DFT results

Task: estimate the rVV10 result for C$_{14}$H$_{24}$Si$_2$ [C2/m, #12] (remark: doubtful).
Answer: directionally averaged hole effective mass (harmonic mean) 2.764 m₀

Task: estimate the SCAN result for AsSe (arsenic monoselenide) [P2$_1$/c, #14] (+2% uniaxial strain along [010]).
Answer: directionally averaged hole effective mass (harmonic mean) 0.842 m₀

Task: estimate the r2SCAN result for monoclinic indium orthotantalate (+1% biaxial strain in the (010) plane).
Answer: directionally averaged hole effective mass (harmonic mean) 1.998 m₀, median photon energy of the optical transitions 8.171 eV, energy relative to the unstrained structure 2.106 meV atom⁻¹ and avg. in-plane stress (+ = tension) 3.024 GPa

Q: What does r2SCAN give for NiCu$_2$Mn$_2$O$_6$ [R3, #146] (remark: doubtful)?
A: The directionally averaged hole effective mass (harmonic mean) is 1.643 m₀.

Task: estimate the rVV10 result for PbRuO$_3$ [P2$_1$/m, #11].
Answer: directionally averaged hole effective mass (harmonic mean) 0.558 m₀

Q: What does PBEsol give for Au2MgGeS4 [Pmn21] (remark: doubtful)?
A: The directionally averaged hole effective mass (harmonic mean) is 0.699 m₀.

Q: What does r2SCAN give for SrSnS$_3$ [Cmcm, #63]?
A: The directionally averaged hole effective mass (harmonic mean) is 0.612 m₀, the Voigt–Reuss–Hill shear modulus is 34.14 GPa, the E$_{VRH}$ is 86.83 GPa, the ν$_{VRH}$ is 0.272 and the polycrystalline longitudinal sound velocity is 5.006 km s⁻¹.

Q: What does rVV10 give for CTe$_2$ (carbon ditelluride) [Pbcn, #60] (at 1 GPa) (remark: doubtful: the gap is so narrow that the bands may be inverted)?
A: The directionally averaged hole effective mass (harmonic mean) is 0.215 m₀.

Task: estimate the GLLB-SC result for SiGe [P-6m2, #187] (-1.5% biaxial strain in the (10-10) plane).
Answer: directionally averaged hole effective mass (harmonic mean) 0.207 m₀

Task: estimate the r2SCAN result for FePtSb$_6$ [C2/m, #12] (remark: doubtful: the gap is so narrow that the bands may be inverted).
Answer: directionally averaged hole effective mass (harmonic mean) 0.059 m₀

Q: What does TASK give for HgZn$_3$S$_4$ [P3m1, #156]?
A: The directionally averaged hole effective mass (harmonic mean) is 0.620 m₀.

Q: What does r²SCAN+D3(BJ) give for C$_{30}$H$_{36}$Br$_2$N$_2$O$_4$ [P-1, #2]?
A: The directionally averaged hole effective mass (harmonic mean) is 3.316 m₀.

Task: estimate the r2SCAN result for MgHg2S3 [Cc].
Answer: directionally averaged hole effective mass (harmonic mean) 0.384 m₀ and median photon energy of the optical transitions 5.031 eV

Task: estimate the OFR2 result for TiCl2 [Fmm2] (+0.5% biaxial strain in the (010) plane) (remark: doubtful).
Answer: directionally averaged hole effective mass (harmonic mean) 0.888 m₀

Q: What does r2SCAN give for SnZrO$_3$ [P4mm, #99] (-0.5% uniaxial strain along [110])?
A: The directionally averaged hole effective mass (harmonic mean) is 0.540 m₀.

Q: What does r2SCAN give for MgCdGe$_2$As$_4$ [P1, #1]?
A: The directionally averaged hole effective mass (harmonic mean) is 0.127 m₀ and the ΔE relative to the I-4 configuration is 0.337 meV atom⁻¹.

Q: What does HSE06+D3(BJ) give for C$_2$H$_6$O$_6$ [P2$_1$/c, #14] (remark: doubtful)?
A: The directionally averaged hole effective mass (harmonic mean) is 1.655 m₀.

Task: estimate the SCAN result for Ta2NbSbO10 [Cm] (remark: doubtful).
Answer: directionally averaged hole effective mass (harmonic mean) 2.074 m₀

Q: What does PBEsol give for LaY$_3$Hf$_4$O$_{14}$ [R-3m, #166] (-1.5% biaxial strain in the (0001) plane) (remark: doubtful)?
A: The directionally averaged hole effective mass (harmonic mean) is 0.753 m₀.

Task: estimate the r2SCAN result for RaPb$_2$P$_2$ [P-3m1, #164].
Answer: directionally averaged hole effective mass (harmonic mean) 0.460 m₀

Task: estimate the HSEsol result for K2SiBr6 [I4/m] (remark: doubtful).
Answer: directionally averaged hole effective mass (harmonic mean) 1.356 m₀

Q: What does optB88-vdW give for NaSbO$_3$ (sodium metaantimonate) [Cmcm, #63] (+1% uniaxial strain along [010]) (remark: doubtful)?
A: The directionally averaged hole effective mass (harmonic mean) is 1.638 m₀.

Task: estimate the HLE17 result for MgGa$_2$SiO$_6$ [R3, #146].
Answer: directionally averaged hole effective mass (harmonic mean) 2.204 m₀

Q: What does AM05 give for KCuBi$_2$O$_2$Se$_2$ [P-4m2, #115] (remark: doubtful)?
A: The directionally averaged hole effective mass (harmonic mean) is 0.772 m₀.

Task: estimate the r²SCAN+D3(BJ) result for GaAlS$_2$ [P-6m2, #187].
Answer: directionally averaged hole effective mass (harmonic mean) 0.575 m₀, Voigt–Reuss–Hill shear modulus 22.63 GPa, E$_{VRH}$ 55.98 GPa, C$_{11}$ 121.9 GPa and C$_{12}$ 35.18 GPa

Task: estimate the PBEsol result for ZnSc$_4$As$_4$S [R3m, #160] (-0.5% uniaxial strain along [11-20]) (remark: doubtful).
Answer: directionally averaged hole effective mass (harmonic mean) 1.927 m₀

Task: estimate the r2SCAN result for BaTiS$_4$ [C2/c, #15] (+2% biaxial strain in the (100) plane, other dimensions held) (remark: doubtful).
Answer: directionally averaged hole effective mass (harmonic mean) 1.217 m₀

Task: estimate the PBEsol result for GaAl$_2$P$_2$As [P3m1, #156].
Answer: directionally averaged hole effective mass (harmonic mean) 0.239 m₀

Q: What does r2SCAN give for ScC$_3$O$_6$H$_3$ [R3m, #160] (remark: doubtful)?
A: The directionally averaged hole effective mass (harmonic mean) is 1.474 m₀.

Q: What does mBEEF give for SrHOBr [P6$_3$mc, #186] (on the lattice of SrHOCl)?
A: The directionally averaged hole effective mass (harmonic mean) is 1.606 m₀.

Q: What does EV93 give for C$_7$H$_8$P$_4$Te [P2$_1$, #4]?
A: The directionally averaged hole effective mass (harmonic mean) is 0.810 m₀.

Q: What does LDA give for Ga4TeSe3 [P63mc] (+1.5% uniaxial strain along [1-100]) (remark: doubtful: the gap is so narrow that the bands may be inverted)?
A: The directionally averaged hole effective mass (harmonic mean) is 0.091 m₀.